{"formula": "HBr adsorbed on the α-quartz SiO2 (0001) surface (9.7 geminal silanols nm⁻²)", "case": "intact molecule, surface coverage 0.70 nm^-2", "xc": "r²SCAN+rVV10", "d_min(H···O) for Br-H···O hydrogen bonds donated by the adsorbate [Å]": 2.07, "largest change in Br-H bond length on adsorption [Å]": 0.012}
{"formula": "1,3-dimethylimidazol-2-ylidene adsorbed on β-Si3N4(0001) with 6.0 NH2 and 6.0 NH per nm²", "case": "coverage 0.67 per nm², intact", "xc": "r²SCAN+rVV10", "smallest H-acceptor separation among surface-donated N-H···N hydrogen bonds [Å]": 2.32}
{"formula": "tBuNH2 adsorbed on Si(100)-(2×1), with one OH and one H on each dimer, and every OH on the same side of the row", "case": "intact molecule, surface coverage 0.85 nm^-2", "xc": "r²SCAN+rVV10", "closest H···N hydrogen-bonding contact, surface O-H as donor [Å]": 1.57, "largest change in C-N bond length on adsorption [Å]": 0.011}
{"formula": "HF adsorbed on amorphous Ta2O5 with 4.7 OH per nm²", "case": "coverage 0.79 per nm², intact", "xc": "r²SCAN+rVV10", "remark": "one small patch, and a learned potential made the glass; the surface is metastable, as it has a lower form", "d_min(H···O) for F-H···O hydrogen bonds donated by the adsorbate [Å]": 1.43, "largest change in F-H bond length on adsorption [Å]": 0.085}
{"formula": "SiH2(NHtBu)2 adsorbed on TiN(111), with a full layer of O in the places of the next N, and H on one O in three", "case": "intact molecule, surface coverage 0.62 nm^-2", "xc": "r²SCAN+rVV10", "remark": "an idealized termination", "closest H···N hydrogen-bonding contact, surface O-H as donor [Å]": 1.66, "largest change in Si-N bond length on adsorption [Å]": 0.055, "largest change in C-N bond length on adsorption [Å]": 0.033, "largest-magnitude change in C-C bond length on adsorption (signed) [Å]": 0.010}
{"formula": "NF3 on 1 ML OH-capped 4H-SiC(0001) (one OH atop each top Si)", "case": "intact molecule, surface coverage 1.02 nm^-2", "xc": "r²SCAN+rVV10", "remark": "an idealized termination", "closest H···N hydrogen-bonding contact, surface O-H as donor [Å]": 2.37, "largest change in F-N bond length on adsorption [Å]": -0.001}
{"formula": "N2 on hydroxylated anatase TiO2(001) with 4.7 terminal OH per nm²", "case": "intact molecule, surface coverage 0.78 nm^-2", "xc": "r²SCAN+rVV10", "remark": "the real surface's reconstruction is left out", "closest H···N hydrogen-bonding contact, surface O-H as donor [Å]": 2.21, "largest-magnitude change in N-N bond length on adsorption (signed) [Å]": 0.000}
{"formula": "adsorbed H2S on a hydroxylated wurtzite ZnO(10-10) slab with 3.0 terminal OH, 3.0 bridging OH and 3.0 H2O per square nanometre", "case": "intact molecule, surface coverage 0.75 nm^-2", "xc": "r²SCAN+rVV10", "remark": "at best metastable, as a reacted form is lower in r2SCAN+rVV10", "d_min(H···O) for S-H···O hydrogen bonds donated by the adsorbate [Å]": 2.24, "largest change in S-H bond length on adsorption [Å]": 0.010}